First-principles data

cubic Mn$_6$InGaC$_2$ (Fm$\bar{3}$m), uniaxial [001] strain of +1% | GGA-PBEsol | net moment 0.82 μB/atom
cubic trinickel aluminide (Fm$\bar{3}$m) | PBEsol+DMFT | largest lasting moment of a d shell in the paramagnet 0.182 μB | largest instantaneous moment of a d shell 1.015 μB | mass enhancement of the quasiparticles 1.565
rhombohedral AlSiTe (R$\bar{3}$m) | TASK | mean electron mass 0.41 m_e
monoclinic BiInS$_3$ (P2$_1$/m) | r²SCAN | volume 25.8 Å³/atom
monoclinic BaAg$_2$SiTe$_3$Se (Cm) | rev-vdW-DF2 | energy of formation -0.58 eV/atom
Li2SrCaBi2 (P-3m1), on the lattice of Li2SrCaSb2 | GGA-PBEsol (remark: doubtful: the gap is so narrow that the bands may be crossed or inverted) | calculated smallest direct gap 0.650 eV
rhombohedral scandium sesquiselenide (R$\bar{3}$c) | DFT-LDA | elastic constant C13 59.95 GPa | elastic constant C33 121.8 GPa | elastic constant C44 40.94 GPa | Poisson's ratio (Hill average) 0.320 | longitudinal speed of sound in a polycrystal 4.991 km/s | transverse speed of sound in a polycrystal 2.569 km/s
rhombohedral In$_2$Al$_2$PSb$_3$ (R3m) | HSE | volume 29.7 Å³/atom
tetragonal Hf$_2$TiAl (P4/mmm) | HSE | calculated band gap 0.00 eV
CoI3 (R-3), at 1.5 GPa | r2SCAN+rVV10 | lowest optical phonon at the zone centre (negative if imaginary) 66.85 cm⁻¹
CsCdGaCl6 (P312), on the lattice of CsPbGaCl6 | GGA-PBEsol (remark: without LO-TO splitting) | top optical phonon 260 cm-1
orthorhombic CaZnAl (Imma) | SCAN+rVV10 | volume 19.9 Å³/atom